Ba5Sb2O2 (C2/m) | r2SCAN+rVV10 | electron mass (at 19° from [101]) 0.53 m_e | electron mass (at 13° from [10−1]) 1.0 m_e | electron mass (along b) 4.0 m_e
NiRuSbO6 (P-31c) | r2SCAN+U | electron mass (in the ab plane) 2.1 m_e | electron mass (along c) 14 m_e